Calculated properties

HSEsol run on tetragonal KAg3Cu4Al8Te16 (No. 82) finished: E_form = -0.48 eV/atom
HSE06 run on monoclinic Ti9SnO20 (No. 12) finished: E_form = -3.02 eV/atom